First-principles data

crystal  system  functional  remark  result
(2×1)-reconstructed Si(100) carrying one F on every dimer atom  etch step F2(g) → F (on a further Si and a further Si) + F (on the site's own Si), with the surface's Si-Si parted (the first reaction of F2 near the Si-Si back bond of (*Si)2SiF2; once the site has reacted with 1 F2), 1.18 nm² cell  rev-vdW-DF2//r2SCAN+rVV10  r2SCAN+rVV10 missed its lab check on barriers; another bond may react more easily; the saddle may be that of another motion  activation barrier (from the adsorbed state) 0.05 eV; transition-state energy (relative to the separated reactants) -0.05 eV; reverse barrier 5.66 eV; overall barrier (largest rise from any state to a later one) 0.05 eV
Si₀.₅Ge₀.₅(100)-2×1 with one H saturating the dangling bond of each dimer atom  etch step (*Si)2Si(OH)2 + H2O(g) → (*Si)Si(OH)3 + *SiH (H2O breaking the Si-Si back bond; once the site has reacted with 1 H2O), at the Si that starts bonded to O at 1.64, O at 1.65, Si at 2.36 and Si at 2.36 Å, whose 2.36 Å bond breaks, 1.22 nm² cell  HSE06-D3(BJ)//r2SCAN+rVV10 with a CCSD(T) cluster correction  r2SCAN+rVV10 missed its lab check on barriers; one random arrangement of the alloy  activation barrier (from the adsorbed state) 1.42 eV; transition-state energy (relative to the separated reactants) 0.94 eV; reverse barrier 1.87 eV
methylated amorphous SiO₂ as a model for SiOCH, with 2.8 Si–CH₃ nm⁻² and 1.4 OH nm⁻²  reaction OH* + Hhfac → hfac* + H2O (Hhfac = hexafluoroacetylacetone (enol)), 1.45 nm² cell  rev-vdW-DF2//r2SCAN+rVV10  r2SCAN+rVV10 missed its lab check on barriers; one patch of a glass that a learned potential made; the slab may have a lower form  activation barrier (from the adsorbed state) 1.18 eV; transition-state energy (relative to the separated reactants) 0.44 eV
β-Si₃N₄ (0001) surface with NH₂ and NH densities of 6.0 and 6.0 nm⁻², respectively  reaction N-H* + AlMe2Cl → N-AlMeCl* + CH4 (first ligand exchange), 1.50 nm² cell  r2SCAN+rVV10  this method missed its lab check on barriers  activation barrier (from the adsorbed state) 1.37 eV; transition-state energy (relative to the separated reactants) -0.40 eV; reverse barrier (from the adsorbed products) 1.14 eV